Simulation summary

formula; symmetry; system; theory; remark; classical barrier for electron capture at charge state -1 (configuration-coordinate diagram) [eV]; activation barrier for capture of an electron at charge -1, Marcus model [eV]; Marcus activation energy for hole capture by the defect in charge state -2 [eV]
wurtzite GaN; P63mc; Be on Ga's site next to Zn on Ga's site, net spin 1 μB at charge -1 and 0 μB at charge -2; HSE06; "the pair isn't bound at some charges; such barriers missed their lab check, and real ones can be far lower"; 0.49; 0.99; 0.08